Within r2SCAN+rVV10, C8H6Se2 (space group P21/c) is found to have a formation energy of 0.1 eV per atom.